Calculated properties

We ran rev-vdW-DF2 on the (100) surface of Ti2W3 [C2/m] (6.4 Å film) (remark: doubtful: it includes the strain energy of another functional's geometry) and found that its surface energy σ is 3.57 J/m².
We ran r²SCAN on a (001) slab of orthorhombic chromium monoboride (5.8 Å thick film) (remark: doubtful: it includes the strain energy of another functional's geometry) and found that its surface energy σ is 3.73 J/m².
When a (010) slab of HfSiTa [No. 38] (7.1 Å thick film) is calculated with PET-MAD-S 1.6 (machine-learned potential), the surface energy σ is 2.20 J/m².
We ran PET-OMat-S+D3(BJ) (machine-learned potential) on a (001) slab of ClHg2P3 [No. 15] (11.2 Å thick film) and found that its surface energy σ is 0.75 J/m².
We ran GGA-PBE on a (100) slab of Be2CaGe2 [No. 129] (6.1 Å thick film) and found that its surface energy σ is 0.94 J/m².
When a (10-10) slab of MoW2 [No. 164] (15.4 Å thick film) is calculated with GGA-PBEsol, the surface energy σ is 3.68 J/m².
When the (110) surface of LiAgTe [F-43m] (11.5 Å film) is calculated with GGA-PBE (remark: doubtful: it includes the strain energy of another functional's geometry), the surface energy σ is 0.22 J/m².
We ran SevenNet-l3i5 (machine-learned potential) on a (11-20) slab of WC-type vanadium nitride (5.4 Å thick film) and found that its surface energy σ is 2.84 J/m².
We ran GGA-PBEsol on the (110) surface of CoPd2Ni [Pmmm] (4.3 Å film) and found that its surface energy σ is 1.89 J/m².
We ran MACE-MPA-0 (machine-learned potential) on a (100) slab of AsPRu [No. 31] (4.4 Å thick film) and found that its surface energy σ is 1.36 J/m².
We ran GGA-PBEsol on a (0001) slab of indium oxide (In2O3) [No. 152] (4.9 Å thick film) and found that its surface energy σ is 1.31 J/m².
When the (11-20) surface of Zn5Se2Te3 [R3m] (8.4 Å film) is calculated with PBEsol+U (remark: doubtful: it includes the strain energy of another functional's geometry), the surface energy σ is 0.33 J/m².
Measurements on Au (Fm-3m) find a mean surface energy of 1.37 J/m² (measurement temperature uncertain). We ran r²SCAN on a (110) slab of gold (Au) (11.4 Å thick film) and found that its surface energy σ is 1.12 J/m².
When a (0001) slab of hexagonal sodium phosphide [No. 194] (4.4 Å thick film) is calculated with GGA-PBE, the surface energy σ is 0.33 J/m².
We ran GGA-PBEsol on a (100) slab of AgAlCu [No. 12] (6.6 Å thick film) and found that its surface energy σ is 1.25 J/m².
We ran PET-MAD-S 1.6 (machine-learned potential) on a (001) slab of C49 titanium disilicide [No. 63] (5.3 Å thick film) and found that its surface energy σ is 1.94 J/m².
We ran MACE-MPA-0 (machine-learned potential) on the (010) surface of TiNiS2 [Imm2] (11.2 Å film) and found that its surface energy σ is 0.61 J/m².
When the (010) surface of ScAlGaN3 [C2/c] (4.6 Å film) is calculated with r²SCAN (remark: doubtful: it includes the strain energy of another functional's geometry), the surface energy σ is 2.25 J/m².
We ran r²SCAN on the (100) surface of HfSiSe [P4/nmm] (7.2 Å film) and found that its surface energy σ is 1.57 J/m².
We ran GGA-PBEsol on a (110) slab of chalcopyrite silver gallium sulfide [No. 122] (8.2 Å thick film) (remark: doubtful: it includes the strain energy of another functional's geometry) and found that its surface energy σ is 0.43 J/m².
When a (100) slab of Al3AsIn2P4 [No. 44] (8.0 Å thick film) is calculated with GGA-PBE (remark: doubtful: it includes the strain energy of another functional's geometry), the surface energy σ is 0.72 J/m².
We ran r²SCAN on a (010) slab of Cd4S2SeTe [No. 8] (10.7 Å thick film) and found that its surface energy σ is 0.30 J/m².
When a (010) slab of Hf3O8Zr [No. 65] (10.4 Å thick film) is calculated with MACE-MPA-0 (machine-learned potential), the surface energy σ is 0.96 J/m².
We ran GGA-PBEsol on the (110) surface of LiAsSe2 [C2/m] (10.9 Å film) and found that its surface energy σ is 0.17 J/m².
When a (100) slab of AgKS4Sb2 [No. 5] (10.2 Å thick film) is calculated with PBE+D4 (remark: doubtful: it includes the strain energy of another functional's geometry), the surface energy σ is 0.26 J/m².
When a (001) slab of pyrite-type platinum diphosphide (5.7 Å thick film) is calculated with GGA-PBE (remark: doubtful: it includes the strain energy of another functional's geometry), the surface energy σ is 1.17 J/m².
Measurements on MgO (Fm-3m) find a mean surface energy of 1 J/m² (298 K, in vacuum or inert gas). When a (110) slab of magnesium oxide (MgO) (7.4 Å thick film) is calculated with GGA-PBE (remark: doubtful: it includes the strain energy of another functional's geometry), the surface energy σ is 2.17 J/m².
When a (110) slab of CoNi2Pt3 [No. 123] (3.8 Å thick film) is calculated with GGA-PBEsol, the surface energy σ is 2.46 J/m².
As measured, HfC (phase not stated) has a mean surface energy of 2.13 J/m² (1723 K, multiphase equilibrium). We ran LDA on a (110) slab of zinc blende hafnium carbide (3.6 Å thick film) (remark: doubtful: it includes the strain energy of another functional's geometry) and found that its surface energy σ is 2.27 J/m².
In the lab, Al2O3 (phase not stated) shows a mean surface energy of 0.905 J/m² (face). We ran r²SCAN on a (001) slab of theta-alumina (5.5 Å thick film) and found that its surface energy σ is 1.16 J/m².
Experiment gives Bi (phase not stated) a mean surface energy of 0.5 J/m² (513 K). When the (11-20) surface of rhombohedral Bi [R-3m] (13.7 Å film) is calculated with GGA-PBE, the surface energy σ is 0.38 J/m².
When a (010) slab of M'-type yttrium tantalate (16.3 Å thick film) is calculated with LDA (remark: doubtful: it includes the strain energy of another functional's geometry), the surface energy σ is 1.06 J/m².